Computed values

C$_{9}$H$_{7}$FO$_{2}$S in P-1 by r2SCAN+rVV10 => hole effective mass along a direction 18° from [10−1] 2.9 m_e, m$_{h}$* (11° from b) 5.0 m_e, hole effective mass along a direction 13° from [111] 20 m_e
BiCu2F6 in C2/m by DFT-r2SCAN => logarithmic derivative of the magnetic moment with respect to volume 0.05, bulk modulus 54.3 GPa